{"formula": "Li5CrBr4Cl4", "sg": "Cmmm", "xc": "DFT-HSE06", "calculated minimum direct energy gap [eV]": 3.30}
{"formula": "Cd5TeS4", "sg": "I-4m2, #119", "xc": "DFT-HSE06", "calculated minimum direct energy gap [eV]": 1.43, "calculated band gap including spin-orbit coupling [eV]": 1.20, "calculated minimum direct band gap with spin-orbit coupling [eV]": 1.20, "experiment": "CdS0.8Te0.2 (alloy, wurtzite, P63mc): optical gap 2.0 eV (film, direct allowed transition, optical transmission)"}
{"formula": "chlorspodiosite (Ca2(PO4)Cl)", "xc": "DFT-HSE06", "calculated minimum direct energy gap [eV]": 7.01, "calculated band gap including spin-orbit coupling [eV]": 7.01}
{"formula": "AmV(PO4)2", "sg": "C2/m, #12", "xc": "DFT-HSE06", "calculated minimum direct energy gap [eV]": 2.69}
{"formula": "Lu3TaO7", "sg": "C2221, #20", "xc": "DFT-HSE06", "calculated minimum direct energy gap [eV]": 5.19, "calculated band gap including spin-orbit coupling [eV]": 5.00, "calculated minimum direct band gap with spin-orbit coupling [eV]": 5.14}
{"formula": "Li2OsO4", "sg": "P-1, #2", "xc": "DFT-HSE06", "calculated minimum direct energy gap [eV]": 1.96}
{"formula": "RbNiAsF6", "sg": "P3, #143", "xc": "DFT-HSE06", "calculated minimum direct energy gap [eV]": 5.55}
{"formula": "MgScInCl6", "sg": "P-31c, #163", "xc": "DFT-HSE06", "calculated minimum direct energy gap [eV]": 3.73, "calculated band gap including spin-orbit coupling [eV]": 3.59}
{"formula": "C7H9ClN4O2", "sg": "P-1", "xc": "DFT-HSE06", "calculated minimum direct energy gap [eV]": 3.09, "calculated band gap including spin-orbit coupling [eV]": 3.09}
{"formula": "RbSrPO4", "sg": "P21/m, #11", "xc": "DFT-HSE06", "calculated minimum direct energy gap [eV]": 6.56, "calculated band gap including spin-orbit coupling [eV]": 6.55}
{"formula": "CrTiS3", "sg": "R-3, #148", "xc": "DFT-HSE06", "calculated minimum direct energy gap [eV]": 1.06}
{"formula": "ScAlCO", "sg": "P63mc, #186", "xc": "DFT-HSE06", "calculated minimum direct energy gap [eV]": 3.45, "calculated band gap including spin-orbit coupling [eV]": 2.16}
{"formula": "KZnPuSe3", "sg": "Cmcm, #63", "xc": "DFT-HSE06", "calculated minimum direct energy gap [eV]": 2.23}
{"formula": "Na5Tm4Si4O16F", "sg": "I-4, #82", "xc": "DFT-HSE06", "remark": "4f levels left out", "calculated minimum direct energy gap [eV]": 6.82}
{"formula": "Bi2Cu2HfO4Se2", "sg": "I4/mmm", "xc": "DFT-HSE06", "calculated minimum direct energy gap [eV]": 1.58, "calculated band gap including spin-orbit coupling [eV]": 0.87, "calculated minimum direct band gap with spin-orbit coupling [eV]": 1.09}
{"formula": "Zn3Co3(AsO4)4", "sg": "P21/c, #14", "xc": "DFT-HSE06", "calculated minimum direct energy gap [eV]": 3.72}
{"formula": "triclinic CaSi2O5", "xc": "GW (G0W0 from r²SCAN)", "calculated minimum direct energy gap [eV]": 8.54, "Z(VBM)": 0.81, "quasi-particle pole strength at the conduction band bottom": 0.86}
{"formula": "SrZnF4", "sg": "P21/c, #14", "xc": "DFT-HSE06", "calculated minimum direct energy gap [eV]": 6.97, "calculated band gap including spin-orbit coupling [eV]": 6.96}
{"formula": "K2AsP2", "sg": "Fmmm, #69", "xc": "r²SCAN+rVV10", "calculated minimum direct energy gap [eV]": 0.78}
{"formula": "Eu3Ga2P4", "sg": "C2/c, #15", "xc": "DFT-HSE06", "calculated minimum direct energy gap [eV]": 0.82}
{"formula": "CrTi2O5", "sg": "P-1", "xc": "DFT-HSE06", "calculated minimum direct energy gap [eV]": 1.62}
{"formula": "V3SeCl7", "sg": "Cm, #8", "xc": "DFT-HSE06", "calculated minimum direct energy gap [eV]": 2.29}
{"formula": "LaZrSbO6", "sg": "P-31c, #163", "xc": "DFT-HSE06", "calculated minimum direct energy gap [eV]": 5.48, "calculated band gap including spin-orbit coupling [eV]": 5.39, "calculated minimum direct band gap with spin-orbit coupling [eV]": 5.47}
{"formula": "Li2NpCl6", "sg": "P42/mnm", "xc": "DFT-HSE06", "calculated minimum direct energy gap [eV]": 3.47}